Calculated properties

According to LDA, Na<sub>6</sub>ZnSn<sub>2</sub> (C2/m) has a density of states within about 0.2 eV of the Fermi level of 0.126 states/eV per atom.
At the revPBE level, ordered Cs<sub>0.5</sub>Na<sub>0.5</sub>Au (P4/mmm) shows a density of states within about 0.2 eV of the Fermi level of 0.074 states/eV per atom.
According to optB86b-vdW, the (110) facet of ordered Ta<sub>0.5</sub>Nb<sub>0.5</sub>C (P4/mmm) (8.9-Å-thick slab) has a density of states within about 0.2 eV of the Fermi level of 0.429 states/eV per atom.
At the r²SCAN level, the (101) surface of BaMn2P2 (I4/mmm) (10.8 Å film) shows a density of states within about 0.2 eV of the Fermi level of 0.491 states/eV per atom, a spin polarisation near the Fermi level of -7.64 % and a largest spin moment on one atom of 3.024 μB.